Computed values

| compound | space group | system | method | result |
|---|---|---|---|---|
| C$_7$H$_5$P | Pc, monoclinic | at 0.5 GPa | HISS | computed lowest direct band-gap energy E$_{dir}$ 4.256 eV |
| Ba$_2$PH | P4/nmm, tetragonal | - | HSE06 | computed lowest direct band-gap energy E$_{dir}$ 1.338 eV; G$_{VRH}$ 14.80 GPa; Young's modulus (Voigt–Reuss–Hill average) 39.12 GPa; elastic stiffness coefficient c$_{11}$ 48.41 GPa; elastic stiffness coefficient c$_{12}$ 38.02 GPa; elastic stiffness coefficient c$_{13}$ 15.36 GPa |
| rubidium uranate | I4/mmm, tetragonal | - | HSE06 | computed lowest direct band-gap energy E$_{dir}$ 3.986 eV |
| AgAu$_3$Ga$_4$O$_8$ | R$\bar{3}$m, rhombohedral | - | TASK | computed lowest direct band-gap energy E$_{dir}$ 1.065 eV |
| C$_{10}$H$_8$N$_2$ | P2$_1$/c, monoclinic | - | r²SCANh | computed lowest direct band-gap energy E$_{dir}$ 4.116 eV |
| Cs$_2$Rb$_2$KCuAs$_2$ | R$\bar{3}$m, rhombohedral | on the lattice of Cs2Rb2KCuSb2 | HSE06 | computed lowest direct band-gap energy E$_{dir}$ 0.756 eV; hole effective mass (harmonic mean over directions) 1.833 m0 |
| HfPtS$_4$ | P1, triclinic | - | r²SCAN0 | computed lowest direct band-gap energy E$_{dir}$ 2.623 eV |
| TlGaF$_6$ | R$\bar{3}$, rhombohedral | +1.5% biaxial strain in the (0001) plane | GLLB-SC | computed lowest direct band-gap energy E$_{dir}$ 5.716 eV |
| Cd5ZnSSe5 | P3m1 | - | HSE06 | computed lowest direct band-gap energy E$_{dir}$ 1.567 eV; median of the optical transition energies 6.002 eV |
| BiSb$_3$SeTe$_5$ | - | nanosheet | r²SCAN | computed lowest direct band-gap energy E$_{dir}$ 1.181 eV |
| CuGaSi$_2$O$_6$ | R3, rhombohedral | +2% biaxial strain in the (0001) plane | r²SCAN | computed lowest direct band-gap energy E$_{dir}$ 0.769 eV |
| SnGeSe$_4$ | - | nanosheet | SCAN | computed lowest direct band-gap energy E$_{dir}$ 0.647 eV |